Simulation summary

Task: estimate the GGA-PBEsol result for Ba4SeTe3 in Pmmm ((001) plane strained biaxially by -2.4%, remaining dimensions unchanged).
Answer: strain-induced change in total energy 12.19 meV/atom and average in-plane normal stress (+ tensile, − compressive) -2.145 GPa

Q: What does MEAM (force field) give for MnNi7 in Fm-3m (-2.25% equibiaxial strain in (001))?
A: The strain-induced change in total energy is 8.564 meV/atom and the average in-plane normal stress (+ tensile, − compressive) is -5.740 GPa.

Q: What does DFT-LDA give for Ti2Pd2GeSi in R3m?
A: The formation energy per atom is -0.70 eV/atom.

Task: estimate the PET-OMat-S (machine-learned potential) result for Mg2CdSc6In3 in C2/m.
Answer: V/N 22.5 Å3/atom